Computed values

crystal, space group, case, functional, result
Sc2Ni6Si (0001), P-3m1, film thickness 21.2 Å, DFT (r2SCAN), density of states within about 0.2 eV of the Fermi energy 0.482 states/eV per atom
Y2Pt6Al (001), C2/m, film thickness 12.0 Å, optB88-vdW, density of states within about 0.2 eV of the Fermi energy 0.458 states/eV per atom
PdTeSe (010), P21/m, film thickness 5.9 Å, r2SCAN+SOC, density of states within about 0.2 eV of the Fermi energy 0.462 states/eV per atom
RbUAuSe3 (110), Cmcm, film thickness 11.9 Å, DFT (LDA), density of states within about 0.2 eV of the Fermi energy 1.468 states/eV per atom; spin polarisation in the vicinity of the Fermi level 100 %; largest local spin magnetic moment μ_spin 1.946 μ_B
Y7Pd2Se2 (010), Imm2, film thickness 15.2 Å, DFT (r2SCAN), density of states within about 0.2 eV of the Fermi energy 0.989 states/eV per atom
La4GeSb (001), P21/m, film thickness 8.6 Å, HSEsol, density of states within about 0.2 eV of the Fermi energy 1.047 states/eV per atom
Ru2CuO6 (100), P42/mnm, film thickness 9.0 Å, vdW-DF, density of states within about 0.2 eV of the Fermi energy 0.590 states/eV per atom
V2CS2, P-3m1, "sheet, 1 layer", HSE06+D3(BJ), density of states within about 0.2 eV of the Fermi energy 0.248 states/eV per atom